Calculated properties

Q: What does hybrid DFT (HSE06) give for Mg on Al's site next to a vacancy of Al in alpha-Al2O3 (R-3c) (in its lowest form at each charge) (remark: the pair may not be bound; the supercell may bias an open shell's anisotropy; a charge isn't stable at this strain; not checked against measurements)?
A: The change in defect formation energy at +2% biaxial strain in the (001) plane for charge state -2, with the Fermi level at the VBM is -739 meV.

Task: estimate the hybrid DFT (HSE06) result for the Fe–Be complex (Fe_Ga–Be_Ga) in wurtzite gallium mononitride (most stable configuration of each charge state) (remark: a charge isn't stable at this strain; not checked against measurements).
Answer: change in defect formation energy at +2% biaxial strain in the (001) plane for charge state +1, with the Fermi level at the VBM 357 meV and change in defect formation energy at +1% strain under uniaxial stress along [100] for charge state +1, most favorable orientation, Fermi level at the VBM 49 meV